{"formula": "a free-standing (010) film of 6 cation layers cut from polar orthorhombic (Pca21) Hf0.5Zr0.5O2", "case": "polar axis c, Hf and Zr in alternate planes, 1×2 cell, bare", "xc": "r2SCAN+rVV10", "remark": "not checked against measurements; it may have no barrier to the lower form; only metastable; the k-mesh can miss a band edge", "electron affinity (from the bulk band edge, face with the higher vacuum level) [eV]": 3.91, "electron affinity (from the bulk band edge, face with the lower vacuum level) [eV]": 3.12}